Relaxed structures from a DFT study of Sc on Hf's site near the interface of amorphous HfO2 on amorphous SiO2

They can include metastable forms and reference structures, such as a clean host or a free molecule. Learned potentials proposed many of the starting structures, and made any amorphous part.

A periodic cell (Hf79O300ScSi70, net moment 1 μB), relaxed in HSE06:
450
Lattice="11 11 0 -11 11 0 0 0 24.3671" pbc="T T T"
Sc 3.401 10.971 0.035
Hf -2.927 7.378 0.144
O -4.012 14.71 0.051
O 7.009 14.712 0.062
Hf -7.676 10.789 0.217
Si -3.064 13.396 0.182
Si 7.957 13.393 0.195
Hf -2.997 18.361 0.155
O 0.575 8.932 0.342
O 1.169 14.33 0.52
O 1.197 3.276 0.565
O 0.826 19.773 0.615
Hf -6.651 7.649 0.908
Hf 4.252 7.661 0.904
O -4.04 12.294 0.926
O 6.973 12.284 0.924
O 1.592 11.356 1.004
O -1.733 2.827 1.085
O -1.747 13.835 1.063
Hf -0.448 15.64 1.134
Hf -0.392 4.648 1.158
O -4.728 8.037 1.215
O 6.187 8.016 1.216
O -9.339 11.288 1.27
O -1.969 8.741 1.417
O -2.011 19.718 1.407
Hf -0.18 21.461 1.419
O -2.266 5.854 1.498
Hf -3.767 10.08 1.486
Hf 7.221 10.08 1.468
Hf -0.198 10.43 1.457
O -2.304 16.844 1.514
O 3.92 11.83 1.841
O -7.532 9.316 1.865
O -2.039 11.182 1.892
O -7.011 11.911 1.869
O 8.965 11.156 1.961
Hf 2.269 13.155 1.989
O 3.157 9.068 2.107
Hf -8.766 13.119 2.066
O 0.658 5.876 2.301
O 0.644 16.866 2.269
O 3.467 6.619 2.47
O -6.847 14.382 2.538
O 4.121 14.364 2.502
O 3.445 17.725 2.456
Hf 5.617 12.934 2.676
Hf -5.357 12.96 2.699
O 0.115 12.281 2.838
O 0.117 1.34 2.868
O -5.174 10.795 2.93
O 5.784 10.78 2.91
O 0.236 9.116 2.951
O -3.641 14.026 2.982
O 7.329 14.01 2.969
O 0.169 20.145 3.004
Hf -1.789 1.88 3.094
Hf -1.777 12.886 3.077
O -1.192 4.124 3.228
Hf -3.098 4.958 3.202
O -1.188 15.111 3.211
Hf -3.094 15.971 3.248
Hf 1.606 18.641 3.191
Hf 1.754 7.663 3.263
O -3.441 9.148 3.309
O 7.507 9.142 3.303
O 1.468 3.432 3.406
Hf -1.65 8.257 3.406
O 1.461 14.414 3.362
Hf -1.692 19.296 3.406
Hf 3.685 10.428 3.475
Hf -7.29 10.472 3.5
O -5.016 5.514 3.612
Hf 4.04 5.083 3.701
Hf 4.021 16.112 3.665
O -5 16.51 3.679
O 2.484 11.976 3.828
O -8.479 12.02 3.908
Hf 0.397 5.004 4.318
O -2.663 6.664 4.314
O -2.811 11.587 4.332
Hf 0.394 15.979 4.299
O -0.07 7.112 4.413
O -8.258 8.763 4.434
O 8.155 11.593 4.357
O -2.646 17.68 4.354
O -0.081 18.1 4.375
O 2.219 5.963 4.598
O 2.679 8.753 4.644
O -5.66 12.679 4.632
O 5.318 12.676 4.609
O 2.199 16.968 4.555
Hf -4.336 10.103 4.84
Hf 6.647 10.104 4.847
Hf 1.114 1.978 5.003
Hf 1.124 12.956 4.956
O -0.988 13.31 5.134
O -1.006 2.308 5.153
O -6.328 10.168 5.208
O 4.66 10.155 5.193
O -1.694 9.082 5.295
O -7.111 14.881 5.348
O 3.888 14.887 5.297
O -1.721 20.095 5.307
O -3.348 4.427 5.421
O -4.856 8.179 5.437
O 6.154 8.177 5.483
O -3.323 15.431 5.452
O 4.491 17.286 5.547
O 4.491 6.29 5.601
Hf -4.435 6.236 5.675
O -10.715 11.164 5.697
O 0.294 11.155 5.66
Hf -4.443 17.23 5.729
O 1.278 3.88 5.815
O 1.285 14.863 5.78
O -0.816 5.295 6.012
O -0.799 16.292 5.997
Hf -6.884 8.366 6.116
Hf -1.789 11.332 6.053
Hf 9.196 11.331 6.065
Hf -1.14 7.301 6.211
Hf 4.129 8.368 6.17
Hf -1.166 18.292 6.192
Hf -6.546 13.196 6.349
Hf 4.456 13.205 6.333
Hf -1.907 3.614 6.555
Hf 2.761 5.153 6.597
O -8.571 12.646 6.616
O 2.431 12.634 6.579
Hf -1.876 14.609 6.571
Hf 2.753 16.144 6.561
O -3.686 10.652 6.674
O 7.294 10.656 6.686
O -2.933 6.792 7.047
O 0.475 8.04 7.142
O -2.604 12.826 7.131
O 8.384 12.831 7.141
O -2.921 17.787 7.077
O 0.458 19.033 7.116
Hf 0.843 10.076 7.205
Hf 0.819 21.073 7.241
O -8.229 9.701 7.342
O 2.781 9.699 7.398
O 3.143 18.012 7.412
O 3.193 7.003 7.501
O -6.1 11.548 7.529
O 4.884 11.568 7.536
O -5.074 13.872 7.596
O 5.926 13.887 7.578
O -1.172 10.314 7.742
O 9.803 10.323 7.763
O 3.432 3.684 7.95
O -5.922 8.727 7.879
O 5.091 8.757 7.925
O 3.434 14.676 7.912
O 0.024 3.048 8.008
O 1.258 5.525 8.029
O 0.026 14.051 7.994
O 1.266 16.497 8.014
O -5.161 5.772 8.066
O -5.14 16.764 8.075
Hf -4.217 11.97 8.219
Hf 6.772 11.979 8.22
Hf 1.84 2.242 8.507
O -2.18 4.26 8.457
Hf 1.841 13.239 8.481
O -2.17 15.253 8.469
O -10.104 11.457 8.696
O 0.899 11.461 8.664
Hf 1.686 7.426 8.807
Hf 1.681 18.405 8.77
Hf -3.198 6.033 8.931
Hf -6.967 10.328 8.933
Hf 4.037 10.333 8.964
Hf -3.189 17.028 8.963
Hf -0.165 4.634 9.227
Hf -5.869 14.996 9.243
Hf 5.126 15.007 9.223
Hf -0.157 15.626 9.236
O -1.21 6.49 9.285
Hf -6.082 7.362 9.331
Hf 4.912 7.359 9.342
O -1.188 17.485 9.266
O -7.658 12.263 9.501
O 3.329 12.273 9.506
O -7.801 8.469 9.648
O 0.431 8.944 9.599
O -4.892 10.43 9.574
O 6.112 10.458 9.591
O -2.557 12.107 9.629
O 8.439 12.122 9.636
O 0.437 19.93 9.57
O 3.201 8.476 9.694
Hf -0.883 10.791 9.719
Hf 10.098 10.811 9.731
O -4.056 7.589 9.809
O 6.944 7.594 9.808
O 3.838 5.765 9.946
O 3.815 16.774 9.91
O -5.018 13.192 10.047
O 5.974 13.208 10.034
O -4.11 4.621 10.168
O -4.1 15.606 10.183
O 1.398 3.546 10.272
O 1.404 14.534 10.273
O 1.093 6.281 10.504
O 1.093 17.261 10.477
O -1.931 9.267 10.644
Hf -3.007 13.887 10.576
Hf 7.982 13.904 10.571
O 9.082 9.27 10.651
O -1.156 3.702 10.876
Hf -0.581 7.676 10.911
O -1.143 14.685 10.883
Hf -0.576 18.67 10.886
Hf -3.936 9.348 10.986
Hf 7.07 9.353 10.983
O -6.998 14.62 11.009
O 4.004 14.638 11
O -0.168 0.918 11.138
O -0.157 11.911 11.122
O -7.091 10.573 11.248
O -5.866 8.325 11.29
O 5.143 8.338 11.289
O 3.903 10.582 11.264
Hf 2.614 5.06 11.45
Hf -6.794 12.653 11.391
Hf 4.2 12.669 11.384
Hf 2.611 16.069 11.433
Hf 0.279 2.631 11.883
Hf 0.294 13.613 11.894
O -2.029 17.631 11.869
O -2.001 6.659 11.952
Si -6.813 9.299 12.197
Si 4.196 9.303 12.204
O -3.658 10.876 12.166
O 7.355 10.879 12.165
O -8.625 12.887 12.338
O 2.385 12.892 12.355
O -3.127 13.414 12.436
O 7.858 13.425 12.429
O 0.367 7.95 12.587
O 0.371 18.833 12.576
O -5.551 12.556 12.904
O 5.442 12.557 12.889
O 1.035 4.365 12.96
O 3.498 5.89 13.016
O -3.729 8.223 13.003
O 7.28 8.204 12.964
O -8.084 8.71 12.995
O 2.953 8.696 13.034
Si -3.989 12.176 13.05
Si 7.003 12.18 13.038
O 1.01 15.35 12.996
O 3.499 16.913 12.986
Si -2.605 18.031 13.297
Si -2.58 7.094 13.367
O -5.791 9.74 13.409
O 5.231 9.738 13.408
O 0.319 1.95 13.77
Si -9.166 12.438 13.833
O 0.334 12.916 13.782
Si 1.856 12.427 13.851
O -9.09 10.863 13.968
O 1.972 10.855 13.997
Si 0.077 7.646 14.132
Si 6.186 8.664 14.132
O -3.3 16.831 14.116
Si 0.06 18.582 14.127
O -3.258 5.915 14.229
Si -4.832 8.688 14.159
O -1.349 4.187 14.261
O -1.521 7.856 14.333
Si -8.728 9.365 14.345
O -1.545 18.76 14.286
Si 0.248 4.588 14.409
Si 4.345 6.04 14.374
O -5.644 7.331 14.426
O 5.387 7.301 14.382
Si 2.329 9.36 14.389
O -1.355 15.174 14.365
Si 4.324 17.062 14.359
Si 0.247 15.561 14.461
O 0.43 6.169 14.631
O -3.534 11.911 14.58
O 7.433 11.919 14.573
O -5.935 15.604 14.624
O 5.089 15.648 14.591
O 0.44 17.139 14.703
O 2.807 13.139 14.922
O -8.213 13.151 14.899
O 0.951 19.656 14.922
O 1.008 8.653 14.968
Si -2.565 4.788 15.169
Si -2.626 15.799 15.175
O -3.952 9.403 15.314
O 7.064 9.376 15.286
O -7.641 9.348 15.531
O 3.41 9.348 15.588
Si 7.623 10.858 15.749
O 3.447 17.296 15.72
O -3.763 3.856 15.765
O 0.714 3.916 15.8
O 3.535 6.331 15.765
Si -3.302 10.86 15.76
O -3.787 14.82 15.772
O 0.72 14.878 15.85
Si -5.406 14.897 15.988
Si 5.62 14.957 15.961
O -1.75 10.903 16.264
O 9.149 10.93 16.306
O -6.081 13.448 16.291
O 4.976 13.5 16.258
O -1.8 5.42 16.443
Si -7.638 13.013 16.398
Si 3.443 13.022 16.397
O -2.003 16.61 16.425
O 0.248 1.488 16.847
O -7.967 11.537 16.935
O 0.354 12.424 16.877
Si -7.654 9.972 17.015
O 6.716 11.27 17.014
O 3.226 11.544 16.974
Si 0.861 2.989 17.109
Si 3.376 9.959 17.078
O -4.096 11.305 17.087
Si 0.934 13.941 17.142
Si 4.305 6.24 17.197
O -5.939 15.798 17.242
O 5.054 15.861 17.201
Si 4.149 17.216 17.184
O 2.462 2.946 17.372
O 5.536 7.276 17.379
O 2.537 13.935 17.382
O -5.786 7.399 17.469
Si -0.957 11.66 17.469
Si 9.961 11.714 17.474
O -6.204 9.899 17.619
O 4.756 9.714 17.818
Si -2.11 5.753 17.984
O -3.484 6.53 18.046
O -8.617 9.094 17.96
O 2.318 9.158 17.996
Si -2.015 16.771 18.021
Si -4.822 10.389 18.176
Si 6.149 10.365 18.201
O -1.812 12.815 18.243
O 9.094 12.875 18.231
O 3.236 6.619 18.344
O 3.029 17.478 18.325
O 0.118 3.522 18.456
Si -4.593 7.531 18.547
O -4.001 9.035 18.52
O 7.074 9.083 18.535
O 0.219 14.439 18.513
O -0.684 17.538 18.504
O -3.24 17.614 18.544
O -0.942 6.672 18.574
Si 6.512 7.566 18.634
O 10.356 10.668 18.645
O -0.596 10.605 18.652
O -2.216 15.338 18.718
O -2.313 4.402 18.833
Si 2.596 7.944 19.046
Si 2.613 18.897 19.031
Si -1.345 3.148 19.073
Si -1.272 14.104 19.073
O -5.066 11.247 19.503
O 5.968 11.274 19.5
O 1.213 7.521 19.673
O 1.255 18.667 19.813
Si -0.33 7.267 19.93
Si -0.285 18.261 19.89
O -5.044 7.124 20.052
O 5.82 7.248 20.058
O -7.285 8.403 20.12
Si 9.877 10.229 20.132
Si -1.119 10.263 20.149
O -1.117 19.619 20.192
O 3.548 8.464 20.263
O -1.024 8.673 20.349
O -2.634 10.741 20.397
O 8.394 10.761 20.481
O -1.353 2.859 20.679
Si -4.015 11.518 20.675
Si 6.985 11.501 20.715
O -1.342 13.889 20.69
O -3.802 13.1 20.768
O 7.171 13.085 20.843
Si -6.229 7.598 21.049
O -0.502 6.2 21.136
Si 4.645 7.611 21.099
O -0.514 17.213 21.108
O 10.882 10.895 21.215
O -0.234 11.072 21.252
Si -2.66 2.849 21.646
Si -2.671 13.862 21.625
O 3.89 6.294 21.65
O 3.961 17.354 21.672
O -3.183 4.328 22.002
O 6.263 10.943 22.039
O -4.673 11.012 22.047
O -3.235 15.324 21.987
O -5.561 8.537 22.203
O 5.325 8.491 22.295
O 1.192 13.003 22.452
O 0.991 1.885 22.597
O 1.078 7.572 22.605
Si 0.573 11.507 22.559
O 5.212 15.287 22.628
Si -0.284 6.643 22.685
Si -10.579 11.351 22.658
O -5.843 15.267 22.657
Si -0.366 17.62 22.671
O 0.998 18.549 22.672
O 2.568 4.143 22.781
Si 3.836 5.192 22.849
O 1.751 10.363 22.768
O 2.594 15.275 22.759
Si 3.915 16.236 22.847
Si 6.089 9.711 23.041
Si -4.847 9.75 23.004
O -9.275 10.307 22.973
O -2.503 13.053 23.043
Si -4.301 4.659 23.134
O 8.523 13.056 23.063
Si -4.35 15.649 23.127
O -1.548 7.49 23.155
O -1.617 18.472 23.152
Si 1.966 2.824 23.51
O -4.182 6.186 23.547
Si 1.567 8.827 23.485
Si 2.019 13.957 23.491
O -4.237 17.172 23.542
Si 1.583 19.714 23.584
O -0.175 5.406 23.734
O -0.27 16.364 23.693
O 7.478 9.328 23.778
O -3.475 9.367 23.775
O -7.815 8.644 23.852
O 3.114 8.748 23.935
O 10.456 11.065 23.887
O -0.278 11.46 23.96
O -7.898 12.825 24.097
O 3.885 6.012 24.232
O 3.157 13.026 24.166
O -5.723 10.248 24.291
O 5.264 10.235 24.348
O 3.996 16.986 24.262

A periodic cell (Hf79O300ScSi70, charge -1), relaxed in HSE06:
450
Lattice="11 11 0 -11 11 0 0 0 24.3671" pbc="T T T"
O 5.24 10.188 0.021
O -3.994 14.691 0.042
Hf -2.962 7.352 0.137
O 7.01 14.69 0.073
Hf -7.671 10.78 0.217
Sc 3.316 10.881 0.168
Si -3.028 13.387 0.17
Si 7.966 13.376 0.194
Hf -2.981 18.364 0.155
O 0.68 8.775 0.432
O 1.201 3.271 0.558
O 1.144 14.316 0.561
O 0.808 19.776 0.58
Hf -6.668 7.621 0.902
Hf 4.293 7.66 0.891
O -3.979 12.273 0.93
O 6.995 12.265 0.933
O -1.714 2.81 1.069
Hf -0.396 4.643 1.143
O -1.72 13.826 1.06
Hf -0.421 15.644 1.147
O -4.756 8.027 1.211
O 6.234 7.995 1.23
O 1.64 11.287 1.222
Hf -0.151 10.413 1.297
O -9.337 11.283 1.276
O -1.996 8.701 1.396
O -1.989 19.717 1.411
Hf -0.173 21.445 1.404
O -2.275 5.814 1.461
Hf -3.718 10.085 1.48
Hf 7.227 10.074 1.483
O -2.297 16.845 1.512
O -7.525 9.309 1.86
O -6.998 11.913 1.861
O 3.978 11.883 1.894
O 3.253 9.111 2.045
O -1.966 11.146 1.953
O 8.99 11.149 1.973
Hf 2.234 13.093 2.022
Hf -8.754 13.12 2.058
O 0.656 5.881 2.281
O 0.655 16.888 2.283
O 3.468 6.639 2.453
O -6.826 14.386 2.528
O 4.197 14.4 2.526
O 3.447 17.723 2.472
Hf 5.635 12.947 2.693
Hf -5.336 12.965 2.694
O 0.144 1.373 2.886
O 0.23 9.131 2.929
O -5.155 10.807 2.92
O 5.81 10.776 2.931
O 0.173 12.448 2.911
O -3.621 14.032 2.975
O 7.369 14.019 2.966
O 0.194 20.142 2.998
Hf -1.775 1.883 3.089
Hf -1.75 12.886 3.074
O -1.176 4.13 3.215
Hf -3.085 4.966 3.188
Hf 1.733 7.688 3.206
O -1.169 15.133 3.216
Hf -3.083 15.977 3.238
Hf 1.626 18.641 3.218
O 7.53 9.144 3.317
O -3.431 9.166 3.305
O 1.503 3.454 3.394
Hf -1.619 8.313 3.395
O 1.554 14.482 3.398
Hf -1.672 19.299 3.412
Hf 3.696 10.45 3.47
Hf -7.271 10.477 3.49
O -5.005 5.526 3.612
Hf 4.037 5.095 3.68
Hf 4.021 16.095 3.668
O -4.995 16.518 3.666
O -8.457 12.028 3.905
O 2.531 12.006 3.906
Hf 0.408 5.022 4.298
O -2.643 6.685 4.293
O -2.808 11.609 4.348
Hf 0.413 15.991 4.311
O -0.059 7.131 4.396
O -8.241 8.78 4.445
O 8.169 11.598 4.359
O -2.64 17.685 4.353
O -0.071 18.11 4.397
O 2.224 5.977 4.581
O 2.693 8.755 4.589
O -5.643 12.693 4.627
O 5.364 12.686 4.637
O 2.209 16.995 4.589
Hf -4.319 10.127 4.833
Hf 6.651 10.117 4.847
Hf 1.119 1.991 4.979
Hf 1.127 12.99 4.958
O -1.004 2.318 5.152
O -6.313 10.185 5.203
O 4.661 10.165 5.197
O -0.997 13.335 5.165
O 3.893 3.893 5.336
O -1.69 9.105 5.303
O 3.908 14.905 5.327
O -1.702 20.099 5.315
O -3.339 4.44 5.413
O -4.839 8.205 5.435
O 6.153 8.189 5.476
O -3.33 15.44 5.45
Hf -4.422 6.26 5.632
O 4.494 6.299 5.589
O 4.512 17.308 5.562
O -10.71 11.178 5.681
O 0.291 11.182 5.669
Hf -4.441 17.243 5.707
O 1.278 3.889 5.802
O 1.292 14.884 5.812
O -0.808 5.307 5.991
O -0.797 16.302 6.012
Hf -6.866 8.38 6.117
Hf 4.123 8.377 6.148
Hf 9.201 11.349 6.067
Hf -1.787 11.363 6.065
Hf -1.146 7.31 6.19
Hf -1.159 18.301 6.206
Hf -6.542 13.208 6.336
Hf 4.46 13.207 6.334
Hf -1.902 3.63 6.541
Hf 2.76 5.163 6.577
O -8.567 12.655 6.605
O 2.437 12.651 6.604
Hf -1.887 14.629 6.571
Hf 2.768 16.16 6.577
O -3.685 10.671 6.68
O 7.304 10.666 6.691
O -2.934 6.789 7.039
O 0.463 8.053 7.137
O 8.387 12.848 7.144
O -2.926 17.79 7.074
O 0.467 19.051 7.128
Hf 0.837 10.093 7.203
O -2.61 12.848 7.152
Hf 0.833 21.091 7.219
O -8.218 9.714 7.338
O 2.776 9.704 7.383
O 3.162 18.027 7.434
O 3.185 7.012 7.483
O -6.101 11.564 7.529
O 4.89 11.569 7.539
O -5.079 13.887 7.593
O 5.925 13.889 7.594
O -1.172 10.337 7.753
O 9.82 10.332 7.759
O 3.43 3.697 7.941
O -5.913 8.745 7.885
O 5.085 8.762 7.912
O 3.436 14.694 7.939
O 0.033 3.054 8.009
O 1.254 5.533 8.019
O 0.032 14.058 8.021
O 1.272 16.516 8.025
O -5.171 5.773 8.107
O -5.147 16.773 8.083
Hf -4.218 11.983 8.22
Hf 6.777 11.985 8.22
O -2.166 4.278 8.442
Hf 1.846 2.252 8.492
Hf 1.848 13.249 8.485
O -2.169 15.262 8.484
O -10.09 11.46 8.687
O 0.909 11.464 8.676
Hf 1.681 7.434 8.791
Hf 1.684 18.421 8.777
Hf -3.201 6.034 8.928
Hf -6.966 10.34 8.931
Hf 4.032 10.34 8.954
Hf -3.193 17.036 8.961
Hf -0.163 4.643 9.222
Hf -5.872 15.008 9.237
Hf 5.13 15.012 9.235
Hf -0.153 15.639 9.242
O -1.21 6.498 9.286
Hf -6.082 7.371 9.328
Hf 4.909 7.369 9.332
O -1.189 17.501 9.26
O -7.656 12.276 9.501
O 3.335 12.279 9.513
O 0.43 8.95 9.601
O -4.891 10.445 9.578
O 6.106 10.46 9.591
O -2.557 12.115 9.639
O 8.44 12.116 9.64
O 0.435 19.941 9.594
O -7.8 8.489 9.653
O 3.196 8.484 9.683
Hf -0.877 10.803 9.726
Hf 10.113 10.803 9.727
O -4.053 7.598 9.807
O 6.941 7.604 9.805
O 3.833 5.777 9.943
O 3.81 16.791 9.934
O -5.018 13.204 10.047
O 5.976 13.208 10.052
O -4.09 4.614 10.175
O -4.104 15.616 10.185
O 1.403 3.557 10.271
O 1.408 14.554 10.294
O 1.093 6.288 10.495
O 1.088 17.273 10.483
Hf -3.002 13.901 10.571
Hf 7.982 13.893 10.584
O -1.927 9.278 10.651
O 9.078 9.275 10.655
O -1.156 3.699 10.872
Hf -0.581 7.681 10.904
O -1.142 14.702 10.895
Hf -0.581 18.671 10.889
Hf -3.935 9.356 10.979
Hf 7.066 9.359 10.978
O -6.998 14.633 11.009
O 4.006 14.646 11.015
O -0.16 0.92 11.132
O -0.157 11.928 11.131
O -5.865 8.335 11.29
O 5.137 8.342 11.288
O -7.088 10.585 11.252
O 3.898 10.585 11.271
Hf 2.614 5.071 11.444
Hf -6.791 12.666 11.385
Hf 4.198 12.673 11.388
Hf 2.612 16.081 11.436
Hf 0.286 2.636 11.871
O -2.005 6.658 11.936
Hf 0.296 13.63 11.902
O -2.043 17.628 11.858
Si -6.816 9.306 12.194
Si 4.19 9.304 12.205
O -3.663 10.873 12.178
O 7.344 10.874 12.179
O -8.62 12.891 12.339
O 2.384 12.896 12.366
O -3.126 13.416 12.432
O 7.856 13.418 12.445
O 0.366 7.929 12.588
O 0.364 18.807 12.586
O -5.552 12.566 12.902
O 5.435 12.557 12.901
O 1.036 4.366 12.958
O 3.492 5.888 13.025
O -3.736 8.216 12.993
O 7.269 8.199 12.962
O -8.095 8.717 12.981
O 2.946 8.694 13.034
Si -3.992 12.183 13.048
O 0.997 15.361 13.017
O 3.495 16.925 12.999
Si 6.995 12.176 13.051
Si -2.619 18.021 13.287
Si -2.588 7.085 13.351
O -5.8 9.738 13.416
O 5.22 9.732 13.417
O 0.318 1.96 13.763
Si -9.171 12.437 13.827
O 0.333 12.928 13.791
Si 1.848 12.419 13.855
O 1.938 10.844 13.987
O -9.114 10.861 13.957
Si 0.07 7.628 14.132
Si 6.18 8.657 14.131
O -3.314 16.813 14.096
Si 0.045 18.572 14.136
O -1.349 4.177 14.248
O -3.267 5.898 14.201
Si -4.83 8.688 14.154
O -1.529 7.835 14.326
Si -8.747 9.364 14.332
O -1.561 18.745 14.282
Si 0.247 4.574 14.406
Si 4.34 6.034 14.383
O -5.639 7.333 14.443
O 5.385 7.292 14.386
Si 2.312 9.354 14.386
O -1.36 15.175 14.413
Si 4.325 17.067 14.367
Si 0.243 15.561 14.485
O 0.426 6.155 14.641
O -3.552 11.924 14.584
O 7.417 11.913 14.589
O -5.949 15.592 14.636
O 5.087 15.648 14.589
O 0.427 17.14 14.738
O -8.218 13.131 14.907
O 2.813 13.098 14.934
O 0.933 19.659 14.917
O 0.997 8.639 14.968
Si -2.57 4.779 15.147
Si -2.647 15.809 15.187
O -3.934 9.405 15.296
O 7.056 9.367 15.287
O -7.66 9.343 15.515
O 3.389 9.353 15.588
O -3.762 3.843 15.748
Si -3.272 10.856 15.738
O 3.45 17.291 15.731
O 0.705 3.9 15.801
O 3.543 6.331 15.78
Si 7.613 10.845 15.758
O -3.801 14.819 15.784
O 0.737 14.873 15.863
Si -5.421 14.878 15.997
Si 5.624 14.949 15.951
O -1.704 10.914 16.185
O 4.992 13.488 16.244
O 9.142 10.916 16.305
O -6.086 13.423 16.295
O -1.817 5.421 16.42
Si -7.645 12.991 16.406
Si 3.464 13.001 16.403
O -2.069 16.666 16.43
O 0.239 1.471 16.849
O -7.976 11.518 16.95
O 0.398 12.404 16.863
Si -7.632 9.956 17.001
O 6.715 11.245 17.035
O 3.275 11.532 17.008
Si 0.852 2.973 17.11
Si 3.385 9.942 17.087
O -4.01 11.271 17.105
Si 0.962 13.923 17.144
Si 4.318 6.226 17.209
O 5.061 15.848 17.198
Si 4.143 17.194 17.197
O -5.967 15.763 17.255
O 2.452 2.928 17.375
O 5.588 7.217 17.378
Si -0.925 11.632 17.424
O 2.565 13.926 17.381
O -5.81 7.383 17.513
O -6.152 9.909 17.529
Si 9.952 11.698 17.476
O 4.773 9.649 17.799
Si -2.121 5.739 17.965
O -3.494 6.517 18.043
O -8.562 9.069 17.968
O 2.322 9.158 18.012
Si -2.021 16.759 18.031
Si 6.152 10.319 18.21
Si -4.793 10.368 18.165
O -1.771 12.781 18.218
O 9.084 12.858 18.231
O 3.013 17.434 18.333
O 3.264 6.631 18.357
O 0.106 3.505 18.455
O -0.938 6.641 18.546
O 7.094 9.045 18.531
O 0.25 14.41 18.518
O -0.681 17.521 18.502
Si -4.605 7.499 18.581
O -4.018 9.003 18.56
O -0.601 10.534 18.57
O 10.34 10.651 18.648
O -3.228 17.571 18.648
Si 6.525 7.532 18.658
O -2.193 15.295 18.66
O -2.331 4.384 18.804
Si 2.623 18.864 19.037
Si -1.361 3.137 19.068
Si 2.596 7.942 19.062
Si -1.249 14.072 19.053
O -5.053 11.24 19.479
O 5.951 11.207 19.521
O 1.208 7.488 19.656
O 1.25 18.666 19.798
Si -0.339 7.24 19.907
Si -0.286 18.248 19.888
O -5.045 7.064 20.081
O 5.791 7.249 20.062
O -7.278 8.346 20.137
Si -1.087 10.236 20.092
Si 9.866 10.214 20.138
O -1.119 19.605 20.193
O 3.526 8.463 20.293
O -1.044 8.642 20.306
O -2.594 10.75 20.352
O 8.381 10.735 20.495
Si -3.987 11.496 20.648
O -1.381 2.864 20.675
Si 6.968 11.471 20.732
O -1.342 13.878 20.668
O -3.798 13.081 20.762
O 7.156 13.059 20.823
O -0.528 6.169 21.108
Si -6.236 7.533 21.078
Si 4.634 7.615 21.122
O -0.129 11.026 21.126
O -0.508 17.201 21.108
O 10.875 10.893 21.209
Si -2.692 2.839 21.637
Si -2.666 13.855 21.608
O 3.889 6.294 21.675
O 3.944 17.285 21.687
O -3.24 4.308 21.996
O -4.645 10.953 22.003
O -3.229 15.319 21.965
O 6.253 10.95 22.072
O -5.577 8.49 22.223
O 5.346 8.487 22.3
O 0.999 1.886 22.581
O 1.034 7.549 22.573
Si -10.574 11.354 22.649
Si 0.439 11.388 22.593
O 1.042 12.913 22.577
O -5.823 15.258 22.644
O 1.009 18.547 22.648
Si -0.316 6.608 22.66
O 5.169 15.227 22.676
Si -0.359 17.622 22.669
O 2.584 4.135 22.781
O 1.699 10.31 22.847
O 2.555 15.179 22.773
Si 3.857 5.179 22.864
Si 3.86 16.167 22.871
Si -4.853 9.723 22.992
O -9.271 10.309 22.955
O -2.49 13.063 23.026
O -1.59 7.436 23.137
Si 6.074 9.715 23.073
O 8.508 13.046 23.051
Si -4.331 15.638 23.121
O -1.605 18.487 23.141
Si -4.342 4.626 23.151
Si 1.97 2.821 23.506
Si 1.577 8.753 23.489
Si 1.954 13.87 23.529
O -4.208 17.16 23.54
O -4.242 6.156 23.561
Si 1.584 19.714 23.563
O -0.185 5.37 23.703
O -0.26 16.378 23.705
O -3.493 9.335 23.775
O 7.479 9.337 23.79
O -0.555 11.124 23.806
O -7.819 8.641 23.85
O 3.137 8.658 23.881
O 10.462 11.078 23.88
O -7.9 12.818 24.096
O 3.089 12.946 24.21
O 3.929 5.971 24.257
O -5.731 10.275 24.251
O 3.921 16.954 24.268
